DFT results

## orthorhombic Sr2Sn2Bi [Cmmm, No. 65]
PET-OMAD-S (machine-learned potential) results
remark: without LO-TO splitting
ω_max(Γ): 174 cm⁻¹

## tetragonal PtCuGa4 [P4/mmm, No. 123]
DFT (PBEsol) results
remark: without LO-TO splitting
ω_max(Γ): 218 cm⁻¹

## monoclinic CaH2PbO2Br2 [Cm, No. 8]
DFT (PBEsol) results
remark: without LO-TO splitting
ω_max(Γ): 3606 cm⁻¹

## RbLiBr2 [Immm]
DFT (PBEsol) results
remark: without LO-TO splitting
ω_max(Γ): 371 cm⁻¹

## Ti2NiP [P21/m]
MACE-MPA-0 (machine-learned potential) results
remark: without LO-TO splitting
ω_max(Γ): 334 cm⁻¹

## tetragonal CaPtPdGa2 [P4/nmm, No. 129]
PET-OMAD-S (machine-learned potential) results
remark: without LO-TO splitting
ω_max(Γ): 238 cm⁻¹

## monoclinic V10Mo [C2/m, No. 12]
PET-MAD-S 1.6 (machine-learned potential) results
remark: without LO-TO splitting
ω_max(Γ): 248 cm⁻¹

## tetragonal CrMn2Si [P4/mmm, No. 123]
MACE-MPA-0 (machine-learned potential) results
remark: without LO-TO splitting
ω_max(Γ): 272 cm⁻¹